First-principles data

DFT-PBEsol predicts that the N-vacancy pair (N_O–V_O) in beta-gallium(III) oxide (minimum-energy geometry along the jump path) (remark: a rival form or path lies close; not checked against measurements) has a minimum principal component of the elastic dipole tensor, charge state -1, Fermi level at the valence band maximum (positive for expansion) of -6.1 eV, an intermediate principal double-force moment of the defect (elastic dipole, positive = expansive), charge -1, Fermi level at the top of the valence band of 1.4 eV and a largest eigenvalue of the defect force-dipole tensor at charge -1, with the Fermi level at the valence band edge (positive when the defect expands the lattice) of 5.1 eV.
LAK + Boltzmann transport with a constant mean free path gives Ni1 P1 Zr4 [P4/mcc] (DFT-r2SCAN optimised crystal structure) (remark: not checked against measurements) a transverse orbital magnetoresistance ratio averaged over three axes for field times mean free path of 100 T nm of 5.5 %, a transverse orbital magnetoresistance ratio averaged over three axes for field times mean free path of 1000 T nm of 120 %, an orbital Δρ∥/ρ0 averaged over three axes at Bℓ = 100 T·nm of 2.2 % and an orbital Δρ∥/ρ0 averaged over three axes at Bℓ = 1000 T·nm of 29 %.